First-principles data

With DFT (PBEsol), we obtain for the (11-20) surface of Ir3Zn (P-6m2) (4.1 Å film) a work function of 4.88 eV. With DFT (PBEsol), we obtain for the (100) surface of K2PtAs2 (Cmcm) (12.6 Å film) a work function of 2.45 eV.